DFT results

At the GGA-PBEsol level, VW2CN2 [C2] (at 15 GPa) shows a cell volume per atom of 9.3 Å^3/atom.
At the HSE level, AgAl4 [R-3m] (+2% uniaxial strain along [11-20]) shows a computed bandgap of 0.00 eV.
At the r2SCAN+rVV10 level, the indium gallium aluminum phosphide InGaAlP3 [P6_3mc] shows a computed minimum direct energy gap of 1.475 eV.
According to GGA-PBEsol, the gallium aluminum nitride GaAlN2 [I-42d] has an E_form of -1.06 eV atom⁻¹.
According to SCAN, the Ca-Mg-Ag compound CaMgAg [I4mm] (remark: doubtful) has a mean density of states in a window of roughly ±0.2 eV centred on EF of 0.470 states/eV per atom.
According to r²SCAN, Cd4SeTe3 [Cmmm] has a mean density of states in a window of roughly ±0.2 eV centred on EF of 0.403 states/eV per atom.
At the HSE level, the cesium potassium sulfide CsKS [P4/nmm] shows an a-axis lattice constant of 5.142 Å, a unit-cell parameter c of 8.278 Å, a mass per unit volume of 3.097 g/cm³ and an average nearest-neighbor distance of 3.250 Å.
According to GW (G0W0 from PBEsol), Mg3Zn2O5 [I4/mmm] has a computed minimum direct energy gap of 5.028 eV.